DFT results

DFT-r2SCAN predicts that a (1 0 1)-oriented ZnIn2SnSb4 surface [#121] has a surface energy per unit area of 0.60 J/m2.